Calculated properties

| formula | space group | functional | average net Bader charge per Y atom [e] | average net Bader charge per Cr atom [e] | average net Bader charge per S atom [e] |
|---|---|---|---|---|---|
| rhombohedral Cr$_{6}$YS$_{8}$ | R$\bar{3}$ | r2SCAN | 2.10 | 1.13 | -1.11 |